| crystal | symmetry | case | functional | remark | result |
|---|---|---|---|---|---|
| Hf$_2$Se$_3$Te | C2/m | Sb$_{Te}$, 1 in every 4 substituted | r²SCAN+D3(BJ) | - | lattice parameter a 26.59 Å; b-axis length 3.761 Å; c lattice constant 6.572 Å; mean dopant-site bond length (CN = 3) 2.874 Å; relative change in mean atomic volume -1.077 % |
| Mn$_3$ReO$_6$ | P2$_1$/c | (010) surface, 5.2 Å slab | HSE | not the ground state | theoretical E$_g$ 1.50 eV |
| Ti$_4$GaN$_2$ | Cmcm | Cd$_{Ga}$, 1 in every 6 substituted | GAM | - | electronic DOS in a window of about ±0.4 eV centered on the Fermi energy 0.485 states/eV per atom |
| Y$_2$NiSi$_2$ | C2/m | - | DFT-LDA | - | electronic DOS in a window of about ±0.2 eV centered on the Fermi energy 0.804 states/eV per atom |